DFT results

Q: What does PET-MAD-S 1.6 (machine-learned potential) give for Pb₂CGe (R3m) (remark: without LO-TO splitting)?
A: The top zone-centre optical mode is 460 1/cm.